Computed values

r2SCAN predicts that WC-type RuB ((10-10) biaxial strain, ε = -2%) has a DOS near E_F (about ±0.2 eV) of 0.272 states/eV per atom, an average electron speed at the Fermi level of 6.929 10⁵ m/s, an elastic strain energy of 18.62 meV/atom and a mean in-plane stress (negative in compression) of -15.33 GPa.
rev-vdW-DF2 predicts that cubic Zn3Ge [Pm-3m] (in the unit cell of Cu3Ge) has a DOS near E_F (about ±0.2 eV) of 0.292 states/eV per atom and an average electron speed at the Fermi level of 13.53 10⁵ m/s.
r2SCAN gives NbPt2SSe5 [P3m1] a DOS near E_F (about ±0.2 eV) of 0.275 states/eV per atom.
PBEsol gives tetragonal MnNiCu [I4mm] a DOS near E_F (about ±0.2 eV) of 0.677 states/eV per atom, an average electron speed at the Fermi level of 2.829 10⁵ m/s, a spin polarisation in the vicinity of the Fermi level of 3.01 % and a highest spin moment of any atom of 3.171 Bohr magnetons.
r2SCAN+rVV10+SOC gives tetragonal Mo3Si4 [I4/mmm] a DOS near E_F (about ±0.2 eV) of 0.239 states/eV per atom.
MS-PBEl gives Heusler FeCo2Ge [Fm-3m] a DOS near E_F (about ±0.2 eV) of 0.287 states/eV per atom, an average electron speed at the Fermi level of 5.666 10⁵ m/s, a spin polarisation in the vicinity of the Fermi level of 11.13 % and a highest spin moment of any atom of 3.048 Bohr magnetons.
LDA predicts that cubic Re6AlGe [Pm-3] has a DOS near E_F (about ±0.2 eV) of 0.810 states/eV per atom.
PBEsol predicts that PtRh3 [Pmm2] has a DOS near E_F (about ±0.2 eV) of 1.822 states/eV per atom, an average electron speed at the Fermi level of 3.111 10⁵ m/s, a Drude plasma energy ħω_p averaged over directions of 7.408 eV and a ρ_0λ averaged over transport directions of 3.921 10⁻¹⁶ Ω m².